Computed values

crystal; space group; system; measured; theory; result
Sr3IrN3; P63/m; -; -; r2SCAN; "density 6.08 g/cm³; energy above competing phases 40 meV/atom; cohesive energy 4.50 eV/atom; states at Fermi level 0.47 per eV per atom"
Ni15P6Rh5Sc3; R3m; -; -; PBEsol; "density 8.08 g/cm³; states at Fermi level 0.60 per eV per atom"
Cu5KNaP3; R3m; -; -; r²SCAN+rVV10; "density 4.62 g/cm³; energy above competing phases 51 meV/atom; cohesive energy 3.59 eV/atom; states at Fermi level 0.38 per eV per atom"
AlKTe2; I-42d; -; -; r2SCAN; "density 3.67 g/cm³; cohesive energy 3.18 eV/atom"
BrF3Rb4; R-3m; -; -; r2SCAN; "density 3.80 g/cm³; cohesive energy 3.48 eV/atom"
AlHSe2; Pma2; -; -; r²SCAN+D4; "density 3.50 g/cm³; energy above competing phases 7 meV/atom"
Ba2Cs2SeSn; R-3m; -; -; r2SCAN; "density 4.16 g/cm³; energy above competing phases 102 meV/atom; cohesive energy 2.85 eV/atom"
AlBa2Li6; P-3m1; -; -; r2SCAN; "density 2.07 g/cm³; cohesive energy 1.90 eV/atom"
Ge4K2Lu3Zn6; P-3m1; -; -; PBEsol; "density 6.59 g/cm³; states at Fermi level 0.35 per eV per atom"
BeCsSe3Y; Cmcm; -; -; r²SCAN+rVV10; "density 4.53 g/cm³; energy above competing phases 18 meV/atom; cohesive energy 4.51 eV/atom"
La2O2S; Amm2; -; La2O2S (P-3m1): density = 5730 kg/m³; r2SCAN; "density 5.37 g/cm³; energy above competing phases 76 meV/atom"
AgBa2NaO4; I4/mmm; -; -; r²SCAN+rVV10; "density 5.89 g/cm³; energy above competing phases -46 meV/atom; cohesive energy 4.46 eV/atom"
BaIn2Tl2; I4/mmm; -; -; r2SCAN; "density 8.10 g/cm³; energy above competing phases 52 meV/atom; cohesive energy 2.57 eV/atom; states at Fermi level 0.26 per eV per atom"
IrRbS2; R-3m; -; -; r²SCAN+rVV10; "density 6.84 g/cm³; cohesive energy 4.50 eV/atom"
BrClPb; R-3m; -; -; r2SCAN; density 5.72 g/cm³
Br2Cl4K2Te; I4/m; -; -; r²SCAN+rVV10; "density 3.17 g/cm³; energy above competing phases 4 meV/atom; cohesive energy 2.79 eV/atom"
RhSi2Tc; P21; -; -; r2SCAN; "density 8.03 g/cm³; cohesive energy 5.91 eV/atom; states at Fermi level 0.172 per eV per atom"
cinnabar-type HgO; P3121; -; density = 11.14 g/cm³ (trigonal); optB86b-vdW; density 10.72 g/cm³
CdCl2O2Sr2; C2/m; -; -; r2SCAN; "density 4.27 g/cm³; energy above competing phases 25 meV/atom; cohesive energy 4.29 eV/atom"
Ca2LaN4Nb; Cm; -; -; r2SCAN; "density 4.83 g/cm³; energy above competing phases 161 meV/atom; cohesive energy 5.48 eV/atom; states at Fermi level 0.10 per eV per atom"
Br2Li4S3Ti; Imm2; -; -; r2SCAN; "density 3.05 g/cm³; energy above competing phases 36 meV/atom; cohesive energy 3.84 eV/atom"
BiHg3Sr; P1; no spin; -; r2SCAN; "density 10.01 g/cm³; cohesive energy 1.48 eV/atom; states at Fermi level 0.20 per eV per atom"
Au3P2Tl3; R-3m; -; -; r²SCAN+rVV10; "density 10.67 g/cm³; cohesive energy 3.22 eV/atom; states at Fermi level 0.08 per eV per atom"
AsHSr2; R-3m; -; -; r2SCAN; "density 3.77 g/cm³; energy above competing phases 140 meV/atom"
BaNi2S2; I4/mmm; -; -; r2SCAN; "density 5.87 g/cm³; energy above competing phases 150 meV/atom; cohesive energy 4.49 eV/atom; states at Fermi level 0.32 per eV per atom"
B5BeTh; P4mm; -; -; r2SCAN; "density 6.65 g/cm³; energy above competing phases 128 meV/atom; cohesive energy 6.23 eV/atom; states at Fermi level 0.13 per eV per atom"
Cl4Hg3S2Zn; P63mc; -; Cl4Hg3S2Zn (phase not stated): density = 5.861 g/cm³ (calculated from X-ray cell); r2SCAN; "density 5.64 g/cm³; energy above competing phases 4 meV/atom; cohesive energy 2.19 eV/atom"
Na3SbSe3; P213; -; -; r²SCAN+rVV10; "density 4.00 g/cm³; energy above competing phases -21 meV/atom; cohesive energy 3.03 eV/atom"
In5IrSr; P4/mmm; -; -; r2SCAN; "density 8.28 g/cm³; energy above competing phases 28 meV/atom; cohesive energy 3.39 eV/atom; states at Fermi level 0.30 per eV per atom"
Cl2Yb; Pnnm; -; Cl2Yb (SrI2 type, Pbca): density = 5.303 g/cm³ (298 K, X-ray diffraction); r²SCAN+rVV10; "density 5.00 g/cm³; energy above competing phases 23 meV/atom; cohesive energy 4.29 eV/atom"
AsCs2O6Sb; P21/m; -; -; r2SCAN; "density 4.80 g/cm³; energy above competing phases -34 meV/atom; cohesive energy 4.15 eV/atom"
BiO4P; C2; -; BiO4P (P21/m): density = 6.323 g/cm³; r2SCAN; "density 6.21 g/cm³; energy above competing phases 19 meV/atom; cohesive energy 4.91 eV/atom"